compound  system  functional  remark  ΔE‡ relative to the separated reactants [eV]
amorphous SiO2 with a methylated surface, used as a model of SiOCH, having 2.8 Si-CH3 and 1.4 OH per square nanometer  reaction O-H* + Mo(C6H6)2 → O-Mo(C6H6)(C6H6·H)*, A = 1.45 nm² per cell  ωB97M-V//r2SCAN+rVV10  r2SCAN+rVV10 missed its lab check on barriers; a lower path may exist; a structure isn't fully relaxed; one patch of a glass that a learned potential made; the slab may have a lower form  0.99